Compound  Space group  Functional  Result
PdPtCo2Si2  P4mm, No. 99  PET-OMat-S (machine-learned potential)  lowest optical phonon at the zone centre (negative if imaginary) 94.63 cm⁻¹
GaLaSiN  P4/nmm, No. 129  PET-OMat-S (machine-learned potential)  lowest optical phonon at the zone centre (negative if imaginary) 51.01 cm⁻¹
β-indium(I) chloride  -  DD-RSH-CAM  computed smallest direct gap 2.487 eV
SnAl4O8  C2/m, No. 12  SevenNet-l3i5 (machine-learned potential)  bulk modulus 158 GPa